Computed values

Ti2BiAlO6 [R3, #146]
functional: PBE
net magnetization: 0.2 μB per atom

ScInGaN3 [P3m1, #156], (11-20) face, film thickness 9.5 Å
functional: PBEsol
⟨d_NN⟩: 2.059 Å
extent of the slab's atomic coordinates along the surface normal: 8.263 Å
minimum interatomic distance: 1.917 Å

Li4AlTaO6 [Amm2, #38], (010) face, film thickness 15.5 Å
functional: PBEsol
EA: 1.9 eV

VCo3 [I4/mmm, #139], (100) face, film thickness 6.9 Å
functional: PBEsol
remark: doubtful
E_surf: 3.3 J/m²

Sb2Te3, bromine at the tellurium position (6-fold site) in a sheet, doped with 4.76% bromine
functional: PBE
calculated width of the largest electronic gap close to E_F: 0.535 eV
calculated ε(lowest unoccupied) − ε(highest occupied): 0.000 eV

RuTe2 [Pa-3, #205], (001) face, film thickness 9.7 Å
functional: PBE0@PBE
EA: 4.0 eV

TiO2(B), (110) face, film thickness 3.6 Å
functional: PBE
EA: 4.3 eV
experiment: TiO2 (phase not stated): electron affinity = 4.8 eV (single crystal, (110) face, derived from measured work function minus bulk Fermi level depth, UPS and conductivity)

Sn2ZnO3 [P21/m, #11]
functional: PBE+D3
remark: doubtful: it includes the strain energy of another functional's geometry
enthalpy of formation: -1.1 eV atom⁻¹

IrCu [R-3m], (11-20) surface, 8.0 Å film
functional: PBEsol
work function Φ: 4.7 eV

TiNbSi4 [Amm2], neutral Nb-on-Ti antisite, 30-atom cell
functional: PBEsol
mean radial displacement of the defect's first coordination shell (positive outward): 0.030 Å
maximum host-atom displacement: 0.042 Å

Si3C [P-4m2, #115]
functional: r2SCAN
density of states within about 0.4 eV of the Fermi energy: 0.089 states/eV per atom

CrPS4 [C2/m, #12], neutral chromium vacancy, simulation box of 36 atoms
functional: rVV10
net magnetic moment of the simulation cell (spin only): 12 μB
largest local spin magnetic moment μ_spin: 2.531 μB

zincblende MgTe, antimony at the magnesium position, doped with 12.5% antimony
functional: PBE
remark: doubtful: the moment doesn't fit the electron count, so bands are partly filled on this k-mesh
net magnetic moment of the simulation cell (spin only): 0.876 μB
largest local spin magnetic moment μ_spin: 0.222 μB

2H-SiC, neutral carbon vacancy, Si-rich limit, 36-atom supercell
functional: LDA
remark: doubtful: it includes the strain energy of another functional's geometry
defect formation energy: 4.2 eV

Bi3SbSeTe5 [P1]
functional: PBE+D3(BJ)
lattice parameter along the a axis: 4.317 Å
cell length b: 7.463 Å
cell parameter along the c axis: 10.40 Å
density ρ: 7.481 g/cm^3
⟨d_NN⟩: 3.006 Å
average nearest-neighbor distance around Se (CN = 3): 2.900 Å

HfTaTe4 [P2/m, #10], bismuth at the tellurium position (next to 2 Hf and 1 Ta), 1 out of 16
functional: rev-vdW-DF2
density of states within about 0.4 eV of the Fermi energy: 0.502 states/eV per atom